With HSE12s, we obtain for the (100) surface of La4Sn2O (space group I4/mmm) (9.6 Å film) a work function Φ of 2.79 eV.

Calculations on a neutral B interstitial in Sr4TaTi3O12 (space group Im-3m) (40-atom cell, from the pure elements) with MACE-MPA-0 (machine-learned potential) yield an E_form of 5.20 eV.

With hybrid DFT (HSE06), we obtain for TiZrO (space group No. 156) a volume of 13.9 A^3/atom.

With optB86b-vdW, we obtain for a (100)-oriented surface of CaCuAl (space group No. 139) (4.3 Å slab) a DOS within ~0.2 eV of E_F of 0.787 states/eV per atom.

Calculations on a (010)-oriented surface of Ca₂AlSi (space group No. 38) (6.6 Å slab) with DFT-LDA yield a work function Φ of 3.29 eV.

Calculations on a (101)-oriented surface of PdNiSn₄ (space group No. 123) (11.0 Å slab) with hybrid DFT (HSE06) (remark: doubtful: it includes the strain energy of another functional's geometry) yield a surface formation energy of 0.61 J m⁻².

Calculations on a Co(Ge) center in wurtzite-derived magnesium germanium nitride (doped with 12.5% cobalt) with DFT (PBEsol) yield a total magnetic moment per cell of 3 μB and a maximum local spin moment of 1.840 μB.

With hybrid DFT (HSE06), we obtain for a (001)-oriented surface of Pd₆CuGa₅ (space group No. 10) (6.1 Å slab) a work function Φ of 4.61 eV.

Calculations on a (010)-oriented surface of BaPd₅Ga₂ (space group No. 71) (10.6 Å slab) with SOGGA yield a work function Φ of 3.84 eV.

Calculations on a Se(Ge)× center in ordered Sn₀.₅Ge₀.₅SSe (space group No. 156) (24-atom cell, μ_i = μ_i(pure element)) with rVV10 yield an E_form of 0.81 eV.

With hybrid DFT (HSE06), we obtain for Zr₃Ti₂Zn (space group No. 123) a DOS within ~0.2 eV of E_F of 0.975 states/eV per atom.

With DFT (r2SCAN), we obtain for a v(Zr)× center in Mg₃Zr (space group No. 194) (Zr-rich limit, 24-atom supercell) an E_form of 1.07 eV.